low-density a-InGaZnO₄ model with ρ = 4.75 g·cm⁻³, Ga atom (bonded to 4 O; 2.94 Å from the defect) at interstitial H (charge -1; as a hydroxyl; nearest metals Zn at 2.5 Å, In at 2.8 Å, Ga at 2.9 Å, In at 2.9 Å and Ga at 3.5 Å) by r²SCAN (remark: such values missed their lab check; a learned potential made the glass; it may ionize in a larger cell; metals trap two of the electrons, and in HSE06 such forms are almost never as stable as charge +1; includes a lasting rearrangement of the glass) => ⁷¹Ga QCC (C_Q) -7.9 MHz, electric field gradient asymmetry parameter 0.66